Formula, Case, Theory, Remark, Energy of the transition state relative to the neutral dangling bond alone and HCl in the gas [eV]
"near-interface Ga dangling bond backed by three N, SiO2 on the polar faces of Al0.25Ga0.75N", "0.6 Å into the Al0.25Ga0.75N from interface 1, the metal face, (0001), of Al0.25Ga0.75N against SiO2, total charge 0, reaction: among the atoms of Ga• + HCl, a step that breaks Ga-Cl, Ga-H, Ga-O and Cl-H and forms Al-Cl and O-H", LC-ωPBE, one path at one site in one model; a more direct path may be much lower; not checked against measurements, -0.19